DFT results

Q: What does DFT (PBEsol) give for W substituting for Ti in TiMn3Ir2Al2 (P-4m2) (1 in 4) (remark: doubtful)?
A: The lattice parameter along the a axis is 4.171 Å, the lattice constant c is 5.899 Å, the average distance from the dopant site to its 8 nearest neighbors is 2.566 Å and the volume change per atom is -0.009 %.

Q: What does SCAN give for a neutral interstitial Ar atom (Arᵢ) in trigonal LiRhSe₂ (P-3m1) (calculated in a cell of 36 atoms)?
A: The 50th-percentile optical transition energy is 2.539 eV.

Task: estimate the MACE-MPA-0 (machine-learned potential) result for monoclinic TaCrMo₄C₄ (P2/m).
Answer: volume 11.4 A^3/atom

Task: estimate the BLYP result for hexagonal HfZr₂TiN₄ (P-6m2).
Answer: average DOS within approximately ±0.4 eV of the Fermi level 0.315 states/eV per atom